Simulation summary

compound	symmetry	method	band center of the strongest IR absorption [cm^-1]	intensity of the strongest IR band [km/mol]	total IR intensity [km/mol]	wavenumber of the highest-lying longitudinal polar phonon [cm^-1]
C4H6ClLiN2	Pca21	r2SCAN+rVV10 and r2SCAN	2326	227	1798	3127
InSb4F13	I-4, tetragonal	r2SCAN meta-GGA	443	1489	5672	582
Mg5Te4S	I-4m2	r2SCAN+rVV10 and r2SCAN	253	932	3005	336
CoInF6	P-1, triclinic	r2SCAN+U and HSE06	516	598	2585	644
Ca2GaVO6	P21/c	r2SCAN meta-GGA	181	2697	15460	758
MgTi2O5	C2/c	r2SCAN meta-GGA	383	1789	12280	891
LaMo2O7F	P2/c, monoclinic	r2SCAN meta-GGA	527	3989	10822	1001
In4Se3	Pnnm	r2SCAN+rVV10 and r2SCAN	103	279	1852	223
LaCuMnSe3	P21/m	r2SCAN and HSE06	138	435	1620	213
Au3Sb2F18	P21/c, monoclinic	r2SCAN+rVV10 and HSE06	545	650	4648	702
Ca2ZnSi2O7	P-421m, tetragonal	r2SCAN meta-GGA	915	1418	7120	1091
CaMgTe2	R-3m, rhombohedral	r2SCAN+rVV10 and r2SCAN	162	998	1497	258